Computed values

## TiNbRu2 (R-3m)
r2SCAN results
formation energy: -0.53 eV/atom

## InAl4As5 (C2221)
r2SCAN+rVV10 results
formation energy: -0.55 eV/atom

## orthorhombic RbSc2F7 (Cmmm)
r2SCAN results
formation energy: -4.06 eV/atom

## trigonal Be7SnTe8 (P3m1)
PBEsol results
formation energy: -0.30 eV/atom

## trigonal BSO4F (P3)
r2SCAN results
formation energy: -1.85 eV/atom

## hexagonal Ti4ZnB6 (P-6m2)
r2SCAN results
formation energy: -0.92 eV/atom

## trigonal Li2Al2Ta2O9 (P-3c1)
r2SCAN results
formation energy: -3.00 eV/atom

## orthorhombic Ba2Ge4Te3Se7 (Ima2)
r2SCAN+rVV10 results
formation energy: -0.76 eV/atom